1. Sr8SiGe3O16 [#1]: MS0 (remark: doubtful: it includes the strain energy of another functional's geometry) formation energy -2.84 eV per atom
2. PtCuAl(110) surface [#216], 10.2 Å film: r2SCAN meta-GGA work function 4.48 eV
3. IrPtGe2 [#11], neutral V_{Pt}, 32-atom cell: r2SCAN meta-GGA mean outward shift of the defect site's first shell of neighbours -0.042 Å, largest shift of a host atom 0.117 Å
4. Ni2AgIn2 [P3m1], (11-20) surface, 4.3 Å film: DFT (PBEsol) (remark: doubtful) density of states within about 0.2 eV of the Fermi level 0.717 states/eV per atom
5. iron metagermanate clinopyroxene [#15]: vdW-DF density of states within about 0.4 eV of the Fermi level 0.377 states/eV per atom, spin polarisation near the Fermi level -98.24 %, largest spin moment on one atom 3.591 μB
6. VRh3 [Pm-3m]: DFT (PBEsol) density of states within about 0.4 eV of the Fermi level 0.736 states/eV per atom
7. Cu2Sn3(0001) surface [#167], 7.9 Å film: r2SCAN meta-GGA (remark: doubtful) density of states within about 0.2 eV of the Fermi level 0.569 states/eV per atom
8. stannite Cu2CdSnS4 [I-42m], Pd substituting for Cu, 1 in 8: HSE12s calculated widest gap near the Fermi level 0.321 eV, calculated gap between filled and empty levels 0.000 eV; vs experiment: undoped Cu2CdSnS4 (stannite, I-42m): band gap 1.29 eV (direct)
9. UPO4Cl(001) surface [#63], 7.0 Å film: PBEsol+U electron affinity 3.58 eV
10. Ta2Mo(100) surface [#12], 12.0 Å film: r2SCAN meta-GGA surface energy 3.20 J/m²
11. Au3In4 [C2/m], neutral In vacancy (10-fold site), 28-atom cell: HSE06 hybrid DFT density of states within about 0.4 eV of the Fermi level 0.323 states/eV per atom
12. HfZr3Pt4Al2Bi2 [#5]: vdW-DF (remark: doubtful: it includes the strain energy of another functional's geometry) formation energy -0.85 eV per atom